Calculated properties

DFT (PBEsol) run on MnRh₂Al₄ (P4/mmm, #123) finished: compression modulus = 159 GPa
DFT (PBEsol) run on LaPdSb₂ (P4/nmm, #129) finished: cell volume per atom = 24.8 Å³ per atom
DFT (PBEsol) run on ZnPtBi₂O₈ (P2/m, #10) finished: cell volume per atom = 12.3 Å³ per atom
MACE-MPA-0 (machine-learned potential) run on Cd₆SSeTe₄ (Cm, #8) finished: cell volume per atom = 35.0 Å³ per atom
DFT (PBEsol) run on ZnRhH₆ (R3̄, #148) finished: cell volume per atom = 7.1 Å³ per atom
DFT (PBEsol) run on PtCuAl₆ (P4/mmm, #123), at a pressure of 3 GPa finished: cell volume per atom = 14.6 Å³ per atom
DFT (r2SCAN) run on HfZrZn₂Ga₄ (I4/mmm, #139), -0.5% equibiaxial strain in (110) finished: density of states within about 0.2 eV of the Fermi energy = 0.240 states/eV per atom, E_strain = 0.738 meV per atom, mean biaxial stress (tension positive) = -1.289 GPa
DFT-LDA run on Na₂HgMnCl₆ (R3, #146) finished: cell volume per atom = 22.2 Å³ per atom
DFT (r2SCAN) run on PtCuAl (Imma, #74), at a pressure of 5 GPa finished: unit-cell parameter a = 4.675 Å, lattice parameter b = 5.138 Å, lattice constant c = 6.517 Å, theoretical density = 12.12 g/cm3, average nearest-neighbor distance = 2.473 Å, minimum first-shell distance around Pt = 2.700 Å
PBEsol+D3 run on PN2Br5 (P1) finished: me* = 1.39 m_0
DFT (r2SCAN) run on Cs3GeSb3 (Cm) finished: theoretical density = 4.628 g/cm3, average nearest-neighbor distance = 3.219 Å, unit-cell parameter a = 18.68 Å, lattice parameter b = 4.306 Å, lattice constant c = 7.531 Å, conventional-cell β = 97.78 °
RPA@PBEsol run on CrCo3 (Pm-3m) (remark: doubtful: it includes the strain energy of another functional's geometry) finished: heat of formation = 0.15 eV/atom
PBEsol+DMFT run on Mn2FeCoC4 (I-4), -1.2% uniaxial strain along [001] finished: calculated VBM–CBM gap = 0.00 eV
mTASK run on CuIn2Bi (R3m) finished: density of states within about 0.2 eV of the Fermi energy = 0.388 states/eV per atom, Fermi velocity averaged over the Fermi surface = 9.886 10⁵ m/s
DFT (PBEsol) run on TaWCo₃Cu (R3m, #160) finished: cell volume per atom = 12.1 Å³ per atom
DFT (PBEsol) run on Co2In (C2/m) finished: density of states within about 0.2 eV of the Fermi energy = 1.085 states/eV per atom, spin polarization P close to the Fermi level = -58.05 %, max. atomic spin moment ms = 1.581 μ_B
rMS-RPBEl run on anatase (TiO₂) finished: me* = 0.61 m_0 [experimental value: electron mass = 1 m_e (anatase, approximate)]
DFT (PBEsol) run on SrMnGa (P4/nmm) finished: heat of formation = -0.07 eV/atom
DFT (r2SCAN) run on Ag6AsPS6 (R3), at 1.5 GPa finished: mh* (harmonic average over directions) = 0.513 m_0
r2SCAN+D4+SOC run on C10H10O4Te2 (P-1), at 1 GPa finished: me* = 1.36 m_0
rev-vdW-DF2 run on CdMgSe₂ (Pmmn, #59), constrained to the PbMgSe₂ lattice finished: median optical excitation energy = 2.837 eV
PET-OMat-S (machine-learned potential) run on YFeNi4 (F-43m) finished: heat of formation = -0.18 eV/atom
DFT (PBEsol) run on CsKInBi (R3m, #160) finished: cell volume per atom = 42.5 Å³ per atom
DFT-LDA run on CsScMnBr₆ (P312, #149) finished: max. atomic spin moment ms = 4.268 μ_B